When Ba3Bi2MnO9 (P-3m1, No. 164) is calculated with r2SCAN+U, the Mn 3d electron count per atom (filled states) is 4.9, the E_F-referenced center of mass of the occupied Mn 3d partial DOS is -3.90 eV, the O 2p electron count per atom (filled states) is 5.1 and the E_F-referenced center of mass of the occupied O 2p partial DOS is -2.85 eV.

We ran r2SCAN+rVV10 on Ra3MnN3 (P63/m) and found that its Mn 3d electron count per atom (filled states) is 5.3, its E_F-referenced center of mass of the occupied Mn 3d partial DOS is -3.38 eV, its N 2p electron count per atom (filled states) is 4.3 and its E_F-referenced center of mass of the occupied N 2p partial DOS is -3.41 eV.

When Bi4O4Se3 (Amm2, No. 38) is calculated with DFT-r2SCAN, the Bi 6s electron count per atom (filled states) is 1.8, the Bi 6s-band center vs. VBM (occupied states) is -10.05 eV, the Bi 6p electron count per atom (filled states) is 1.5, the Bi 6p-band center vs. VBM (occupied states) is -4.70 eV, the O 2p electron count per atom (filled states) is 5.0 and the O 2p-band center vs. VBM (occupied states) is -4.18 eV.

We ran DFT-r2SCAN on CaAg2Au (Cmcm) and found that its Ag 4d electron count per atom (filled states) is 9.9, its E_F-referenced center of mass of the occupied Ag 4d partial DOS is -4.71 eV, its Au 5d electron count per atom (filled states) is 9.8 and its E_F-referenced center of mass of the occupied Au 5d partial DOS is -4.59 eV.

We ran DFT-r2SCAN on BaGa2Pt2 (P2_1/c, No. 14) and found that its Ba 5p electron count per atom (filled states) is 6.0, its E_F-referenced center of mass of the occupied Ba 5p partial DOS is -13.82 eV, its Pt 5d electron count per atom (filled states) is 9.1, its E_F-referenced center of mass of the occupied Pt 5d partial DOS is -3.52 eV, its Ga 4s electron count per atom (filled states) is 1.3 and its E_F-referenced center of mass of the occupied Ga 4s partial DOS is -6.69 eV.

We ran r2SCAN+rVV10 on Ba3BiCl3O3 (Pnma, No. 62) and found that its O 2p electron count per atom (filled states) is 5.2, its O 2p-band center vs. VBM (occupied states) is -1.04 eV, its Cl 3p electron count per atom (filled states) is 5.8 and its Cl 3p-band center vs. VBM (occupied states) is -1.96 eV.

When Au7Bi2Ge (P-4m2, No. 115) is calculated with DFT-r2SCAN, the Au 5d electron count per atom (filled states) is 9.7, the E_F-referenced center of mass of the occupied Au 5d partial DOS is -4.50 eV, the Ge 4s electron count per atom (filled states) is 1.8, the E_F-referenced center of mass of the occupied Ge 4s partial DOS is -8.27 eV, the Ge 4p electron count per atom (filled states) is 2.8 and the E_F-referenced center of mass of the occupied Ge 4p partial DOS is -3.93 eV.

We ran r2SCAN+rVV10 on S (sulfur) (Cc, No. 9) and found that its S 3p electron count per atom (filled states) is 4.1 and its S 3p-band center vs. VBM (occupied states) is -3.56 eV.

When CdIn2Po4 (I-4, No. 82) is calculated with r2SCAN+rVV10, the Po 6p electron count per atom (filled states) is 4.4 and the Po 6p-band center vs. VBM (occupied states) is -2.16 eV.

We ran r2SCAN+rVV10 on C3H5ClCu2N4S (C2/c, No. 15) and found that its Cu 3d electron count per atom (filled states) is 9.7, its Cu 3d-band center vs. VBM (occupied states) is -1.07 eV, its C 2p electron count per atom (filled states) is 2.7, its C 2p-band center vs. VBM (occupied states) is -5.97 eV, its N 2p electron count per atom (filled states) is 2.9 and its N 2p-band center vs. VBM (occupied states) is -5.92 eV.

When AsMg2MnO6 (P1, No. 1) is calculated with r2SCAN+U, the O 2p electron count per atom (filled states) is 5.2 and the O 2p-band center vs. VBM (occupied states) is -3.14 eV.

We ran r2SCAN+rVV10 on Bi2MnSr (I4/mmm, No. 139) and found that its Mn 3d electron count per atom (filled states) is 5.5, its E_F-referenced center of mass of the occupied Mn 3d partial DOS is -3.88 eV, its Bi 6s electron count per atom (filled states) is 1.8, its E_F-referenced center of mass of the occupied Bi 6s partial DOS is -10.93 eV, its Bi 6p electron count per atom (filled states) is 4.1 and its E_F-referenced center of mass of the occupied Bi 6p partial DOS is -2.43 eV.

We ran DFT-r2SCAN on BaCuPdSn2 (I-4m2, No. 119) and found that its Ba 5p electron count per atom (filled states) is 6.0, its E_F-referenced center of mass of the occupied Ba 5p partial DOS is -13.48 eV, its Pd 4d electron count per atom (filled states) is 9.4, its E_F-referenced center of mass of the occupied Pd 4d partial DOS is -3.04 eV, its Cu 3d electron count per atom (filled states) is 9.8 and its E_F-referenced center of mass of the occupied Cu 3d partial DOS is -2.93 eV.

When Cu3Fe2MgO8 (R-3m, No. 166) is calculated with r2SCAN+U, the Cu 3d electron count per atom (filled states) is 9.0, the E_F-referenced center of mass of the occupied Cu 3d partial DOS is -4.91 eV, the Fe 3d electron count per atom (filled states) is 5.7, the E_F-referenced center of mass of the occupied Fe 3d partial DOS is -6.30 eV, the O 2p electron count per atom (filled states) is 5.2 and the E_F-referenced center of mass of the occupied O 2p partial DOS is -3.83 eV.

When ordered Mn5Ge1.5Si1.5 (P-62m, No. 189) is calculated with DFT-r2SCAN, the Mn 3d electron count per atom (filled states) is 5.8, the E_F-referenced center of mass of the occupied Mn 3d partial DOS is -2.52 eV, the Ge 4s electron count per atom (filled states) is 1.4, the E_F-referenced center of mass of the occupied Ge 4s partial DOS is -9.88 eV, the Ge 4p electron count per atom (filled states) is 3.2 and the E_F-referenced center of mass of the occupied Ge 4p partial DOS is -4.27 eV.

We ran r2SCAN+rVV10 on OPaRbSe2 (P2_1/m, No. 11) and found that its O 2p electron count per atom (filled states) is 4.4, its O 2p-band center vs. VBM (occupied states) is -2.97 eV, its Se 4p electron count per atom (filled states) is 4.5 and its Se 4p-band center vs. VBM (occupied states) is -1.07 eV.